First-principles data

formula	system	method	remark	result
amorphous silicon nitride with excess silicon and 13 at.% incorporated H (SiN:H, simulated as Si₅₂N₅₆H₁₆)	one He atom	r²SCAN+rVV10	not checked against measurements; the glass is a bond-switching model	solution energy at the lowest site (from the free gas, negative if bound, median over 5 cells) -0.02 eV; solution energy at the lowest site with zero-point energy (from the free gas, negative if bound, median over 5 cells) 0.00 eV
In₂O₃ glass	one He atom	r²SCAN on r²SCAN+rVV10 geometries	not checked against measurements; a learned potential made the glass	solution energy at the lowest site (from the free gas, negative if bound, median over 5 cells) 0.51 eV